With PET-OMat-S (machine-learned potential), we obtain for R8 Si (space group R-3) an energy relative to the lonsdaleite phase of 163.8 meV/atom.
Calculations on ordered SnSi1.5Ge0.5C2 (space group R3m) (at 3 GPa) with revTPSS yield a density of states N(E) averaged over approximately EF ± 0.2 eV of 0.190 states/eV per atom.
With r2SCAN+rVV10, we obtain for Ca1 Cl2 H2 Na2 (space group P4/mmm) a theoretical Eg of 3.13 eV.
With PBE+D4, we obtain for Al1 As2 Ga4 In1 P4 (space group Cm) (+2% biaxial strain parallel to (100), zero out-of-plane strain) a theoretical direct band gap of 0.868 eV.
With PBEsol, we obtain for Ti2NbW3Al10 (space group P4mm) (remark: doubtful: it includes the strain energy of another functional's geometry) a ΔEf of -0.22 eV/atom.
Calculations on Cu1 O8 S2 Sb1 (space group Pm) (-1.6% biaxial strain parallel to (001)) with PBEsol yield an E(ε) − E(0) of 2.469 meV/atom and a mean in-plane stress (negative in compression) of -1.538 GPa.
Calculations on Al1 Ga1 In1 Sb3 (space group P3m1) (uniaxial ε_[11-20] = +3.6%, ε⊥ = 0) with MACE-MPA-0 (machine-learned potential) yield a lowest Γ-point phonon frequency excluding acoustic modes (imaginary reported as negative) of 40.03 1/cm.
Calculations on GeSiS2Se2 (space group C2) (-0.5% uniaxial strain along [001]) with LDA yield an electron effective mass m* of 0.47 m₀.
Calculations on InSe (space group F-43m) with PBE+D3(BJ) yield a density of states N(E) averaged over approximately EF ± 0.2 eV of 0.594 states/eV per atom, an average Fermi velocity of 4.785 10⁵ m/s and a ΔE (vs. R3m phase) of 259.3 meV/atom.
With PBEsol, we obtain for TiTaSi4 (space group Amm2) a density ρ of 6.621 g/cm³, a mean distance to the closest neighbouring atom of 2.503 Å, an a of 3.576 Å, a b-axis length of 3.529 Å, a length of lattice vector c of 13.56 Å and an average Ta-site bond length (10 nearest neighbors) of 2.697 Å.
With B3LYP, we obtain for ScInSiGeO7 (space group P1) a theoretical direct band gap of 5.139 eV.
With TPSS, we obtain for 4H-Au (-0.75% [0001] uniaxial strain) (remark: doubtful: the k-mesh, or the interpolation on it, may be too coarse) a density of states N(E) averaged over approximately EF ± 0.2 eV of 0.290 states/eV per atom.
With PBE, we obtain for β-K2CO3 (space group C2/c) an a of 5.693 Å, a b-axis length of 10.12 Å, a length of lattice vector c of 6.986 Å, a density ρ of 2.312 g/cm³, a mean distance to the closest neighbouring atom of 1.796 Å and a β angle of the conventional unit cell of 99.42 °. Experimentally, K2CO3 (P21/c) has a density of 2.4 g/cm³.
With SevenNet-l3i5 (machine-learned potential), we obtain for O6 Pb2 Sn1 Ti1 (space group Fm-3m) a bulk modulus K of 161 GPa.
With PBE, we obtain for Li16 N8 Nb2 O1 (space group R-3) (+1.6% biaxial strain parallel to (0001), zero out-of-plane strain) (remark: doubtful) a directionally averaged hole effective mass (harmonic mean) of 2.901 m₀.
Calculations on As3 Ga1 In5 P3 (space group Cm) with PBEsol yield a cell volume per atom of 25.8 Å^3/atom.